HSE06@PBE gives Pb₂CdS₃ (Immm, #71) a calculated E_g (direct) of 1.724 eV. PBEsol gives CaLa₅Au₆ (Immm, #71) a softest optical mode frequency at q = 0 (negative if unstable) of 19.31 cm-1.